β-Ga2O3 (C2/m) with Sc on 1.67% of the Ga sites (6.3×10²⁰ cm⁻³), periodic array of neutral dopants, site beside 6 O, at the undoped r2SCAN lattice, site symmetry m by r2SCAN (remark: not checked against measurements) → average Sc nearest-neighbor distance 2.095 Å, min. NN distance of Sc 2.028 Å, longest Sc nearest-neighbor bond length 2.174 Å, deviation of the scandium position from the ideal site 0.05 Å, ⟨dNN⟩ of the replaced atom in the pure host 1.998 Å